* Ca2PbBr6, Se_{Br} defect (next to 1 Ca and 2 Pb) in a sheet, 1 in 18: TASK net μ_spin per cell 1 μ_B, maximum local spin moment 0.432 μ_B
* CaPb2SnTe4 (P2/m, no. 10), Sn_{Te}^× defect (next to 1 Ca, 3 Pb and 2 Sn), 32-atom cell: LDA (remark: doubtful) net μ_spin per cell 0.288 μ_B, maximum local spin moment 0.096 μ_B
* ScO2 (C2/m, no. 12), As_{O} defect (next to 4 Sc), 1 in 16: LDA net μ_spin per cell 1 μ_B, maximum local spin moment 0.692 μ_B
* BaVO2H (Pmmm, no. 47), N_{O} defect, 1 in 12: HSEsol net μ_spin per cell 11 μ_B, maximum local spin moment 1.569 μ_B
* Ni2Mo3O8 (P6_3mc, no. 186), Nb_{Mo} defect, 1 in 6: mTASK (remark: doubtful: the cells may differ in a second way, such as a distortion that only some of them made, so their differences needn't come from the stated change) net μ_spin per cell 9.002 μ_B
* ZnSnSi2O7 (C2/c, no. 15), Ga_{Zn} defect, 1 in 4: r2SCAN net μ_spin per cell 1 μ_B, maximum local spin moment 0.219 μ_B
* CdI2-type NiO2, Cd_{Ni} defect, 16.7% Cd: LDA net μ_spin per cell 2 μ_B, maximum local spin moment 0.276 μ_B
* W3MoS7Se (Pm, no. 6), W_{S}^× defect (site 5 of 7), 24-atom cell: r²SCAN+rVV10 net μ_spin per cell 2 μ_B, maximum local spin moment 1.259 μ_B
* In2AlN3 (P3m1), neutral N vacancy (site 2 of 6), 36-atom cell: PBEsol (remark: doubtful) net μ_spin per cell 0.114 μ_B, maximum local spin moment 0.009 μ_B
* olivine MnPO4, Ti_{Mn} defect, 25% Ti: TASK (remark: not the ground state) net μ_spin per cell 13 μ_B, maximum local spin moment 4.471 μ_B
* orthorhombic BaTiO3, Rb_{Ba} defect, 1 in 8: PBEsol (remark: doubtful) net μ_spin per cell 0.384 μ_B, maximum local spin moment 0.024 μ_B
* Ba2ZrTiN4 (P4mm, no. 99), C_{N} defect (next to 1 Zr), 1 in 16: PBEsol+SOC (remark: doubtful) net μ_spin per cell 0.996 μ_B
* brownmillerite Sr2In2O5 (Ima2, no. 46), Hg_{In} defect (6-fold site), 1 in 8: PBEsol (remark: doubtful: the moment doesn't fit the electron count, so bands are partly filled on this k-mesh) net μ_spin per cell 0.667 μ_B, maximum local spin moment 0.150 μ_B
* Ba2LaCo2TaO8 (P4/mmm, no. 123), V_{Co}^× defect, 28-atom cell: N12-SX net μ_spin per cell 7.001 μ_B, maximum local spin moment 2.452 μ_B
* PbFCl-type CaHCl (P4/nmm, no. 129), V_{Cl}^× defect, 48-atom cell: r2SCAN net μ_spin per cell 1 μ_B, maximum local spin moment 0.030 μ_B
* SrAlSiN3 (P2_1, no. 4), Si_{Al}^× defect, 48-atom cell: HSE06 (remark: doubtful) net μ_spin per cell 0.000 μ_B, maximum local spin moment 0.000 μ_B